formula, case, method, remark, elastic constant C44 [GPa], elastic constant C55 [GPa], elastic constant C66 [GPa]
"HfO2 (polar orthorhombic, Pca2_1) co-doped with Al on 6.25% and Gd on 6.25% of cation sites, with charge-compensating vacancies on 3.12% of the O sublattice", "stress-free, one quasi-random Hf28Al2Gd2O62 cell, single domain, axis 1 the long one and 3 along the polarization as counted from fluorite", r²SCAN+rVV10, not checked against measurements; the polar phase is strongly distorted, 57, 16, 70
Se-substituted polar orthorhombic HfO2 (Pca2_1) with Se on 3.12% of the anion sites, "stress-free, Hf32O62Se2 cell, single domain, axis 1 the long one and 3 along the polarization as counted from fluorite", DFT-PBEsol, not checked against measurements, 59, 86, 126
Ti-doped polar orthorhombic Hf0.75Zr0.25O2 (Pca2₁) with Ti on 6.25% of cation sites, "stress-free, one quasi-random Hf23Zr7Ti2O64 cell, single domain, axis 1 the long one and 3 along the polarization as counted from fluorite", DFT-r2SCAN, not checked against measurements, 90, 79, 126
"HfO2 (polar orthorhombic, Pca2_1) co-doped with Al on 3.12% and Sc on 3.12% of cation sites, with charge-compensating vacancies on 1.56% of the O sublattice", "stress-free, one quasi-random Hf30AlScO63 cell, single domain, axis 1 the long one and 3 along the polarization as counted from fluorite", DFT (LDA), not checked against measurements, 91, 87, 133
polar Pca2₁ ZrO2 with cation-site fractions of 3.12% Ca and 3.12% W, "stress-free, one quasi-random Zr30CaWO64 cell, single domain, axis 1 the long one and 3 along the polarization as counted from fluorite", DFT (LDA), not checked against measurements, 84, 90, 126
"Sr-doped, O-deficient Pca2_1 ZrO2 with Sr on 3.12% of cation sites and O vacancies on 1.56% (charge-compensating) plus 1.56% (uncompensated) of the O sites", "stress-free, one quasi-random Zr31SrO62 cell, single domain, axis 1 the long one and 3 along the polarization as counted from fluorite", r²SCAN+rVV10, not checked against measurements, 82, 81, 110
polar Pca2₁ HfO2 with cation-site fractions of 3.12% Mg and 3.12% Mo, "stress-free, one quasi-random Hf30MgMoO64 cell, single domain, axis 1 the long one and 3 along the polarization as counted from fluorite", DFT-HSE06, not checked against measurements, 93, 80, 123
Sn-doped polar orthorhombic ZrO2 (Pca2₁) with Sn on 6.25% of cation sites, "(001) film at -2% biaxial strain, one quasi-random Zr30Sn2O64 cell, single domain, axis 1 the long one and 3 along the polarization as counted from fluorite", r²SCAN+rVV10, not checked against measurements, 93, 98, 145
polar orthorhombic (Pca21) ZrO2 with Ge on 3.12% of the cation sites and Sn on 3.12% of the cation sites, "stress-free, one quasi-random Zr30GeSnO64 cell, single domain, axis 1 the long one and 3 along the polarization as counted from fluorite", DFT (LDA), not checked against measurements, 83, 82, 120
polar orthorhombic (Pca21) ZrO2 with Sc on 6.25% of the cation sites and Cl on 3.12% of the anion sites, "stress-free, one quasi-random Zr30Sc2O62Cl2 cell, single domain, axis 1 the long one and 3 along the polarization as counted from fluorite", r²SCAN+rVV10, not checked against measurements, 81, 83, 117
polar Pca2₁ HfO2 with cation-site fractions of 3.12% Ca and 6.25% Ta, "stress-free, one quasi-random Hf29Ta2CaO64 cell, single domain, axis 1 the long one and 3 along the polarization as counted from fluorite", DFT (LDA), not checked against measurements, 94, 100, 141
polar Pca2₁ ZrO2 with cation-site fractions of 6.25% Ba and 12.5% Nb, "stress-free, one quasi-random Zr26Nb4Ba2O64 cell, single domain, axis 1 the long one and 3 along the polarization as counted from fluorite", DFT (LDA), not checked against measurements, 81, 82, 108
polar Pca2₁ HfO2 with cation-site fractions of 6.25% Sr and 12.5% Ta, "stress-free, one quasi-random Hf26Ta4Sr2O64 cell, single domain, axis 1 the long one and 3 along the polarization as counted from fluorite", DFT (LDA), not checked against measurements, 86, 86, 123